First-principles data

r²SCAN gives cubic Mg3CuO4 [Pm-3m] a formation energy of -2.45 eV per atom.
HSE predicts that a (101)-oriented surface of tetragonal Ru4CuAl5 [P4/m] (t_film = 11.0 Å) has a density of states within about 0.2 eV of the Fermi level of 0.267 states/eV per atom.